[r²SCAN] VMo₂NbO₈ (P2/m): formation energy = -2.37 eV/atom